NiZrF6 (space group Fm-3m) by r²SCAN+U -> cell volume per atom 16 Å^3/atom